r2SCAN run on tetragonal TaVO5 in I4mm (remark: doubtful: it includes the strain energy of another functional's geometry) finished: formation energy = -2.58 eV per atom
r2SCAN run on cubic Hf4CN3 in Pm-3m, -1% (001) biaxial strain finished: density of states N(E) averaged over approximately E_F ± 0.2 eV = 0.254 states/eV per atom, E_strained − E_unstrained = 5.318 meV/atom, average in-plane stress (σ_xx + σ_yy)/2 (tensile > 0) = -7.176 GPa